Task: estimate the transition-state theory on optB88-vdW//r²SCAN+rVV10 result for the reaction Hf(NEtMe)4 → HfC12H32N4(H)* (in which the surface's O-H bond parts, with what it took from the surface in brackets; Hf(NEtMe)4 = tetrakis(ethylmethylamido)hafnium) at a full inhibitor layer of acetylacetone (enol) (bound by Hacac + OH* → C5H7O2* + H2O; 3.3 per nm²), less one molecule per cell, on amorphous HfO2 with 6.7 OH per 100 Å² of surface (surface cell area 1.19 nm², p = 10 Pa) (remark: not checked against measurements; a product has no bond to the surface, and might desorb; crowded by its periodic images; one patch of a glass that a learned potential made; the product can fall back, so it assumes a further step that takes 1 s; with estimated vibrations).
Answer: log10 of the net rate per site in s⁻¹, ignoring competing reactions (150 °C) -17.5, log10 of the net rate per site in s⁻¹, ignoring competing reactions (250 °C) -17.6 and log10 of the net rate per site in s⁻¹, ignoring competing reactions (350 °C) -17.8